DFT results

| crystal | symmetry | system | method | remark | result |
|---|---|---|---|---|---|
| Ba₄SbNbS₈ | C2/m, No. 12 | under uniaxial strain of -1.2% in the [010] direction | DFT-PBE | doubtful: the k-mesh, or the interpolation on it, may be too coarse | average nearest-neighbor distance 2.675 Å; shortest center-to-vertex distance in the Ba coordination polyhedron 3.017 Å; maximum first-shell bond length around barium 3.616 Å |
| TaNbAs2 | Imm2 | +2.4% biaxial strain in the (100) plane, other dimensions held | DFT-r2SCAN | - | average nearest-neighbor distance 2.661 Å; shortest center-to-vertex distance in the As coordination polyhedron 2.658 Å; maximum first-shell bond length around arsenic 2.665 Å |